Computed values

Compound  Symmetry  System  Theory  Result
CdNa2S4Sn  I-4, tetragonal  conduction-band electrons  HSE06 + spin-orbit coupling  Seebeck coefficient at 600 K (doping 1e+18 per cm³) -437 μV/K; Seebeck coefficient at 600 K (doping 1e+19 per cm³) -244 μV/K; Seebeck coefficient at 600 K (doping 1e+20 per cm³) -89 μV/K
barium calcium tungsten oxide  I4/m, tetragonal  mobile holes (h⁺)  r2SCAN + spin-orbit coupling  Seebeck coefficient at 600 K (doping 1e+18 per cm³) 844 μV/K; Seebeck coefficient at 600 K (doping 1e+19 per cm³) 645 μV/K; Seebeck coefficient at 600 K (doping 1e+20 per cm³) 447 μV/K; Seebeck coefficient at 600 K (doping 1e+21 per cm³) 248 μV/K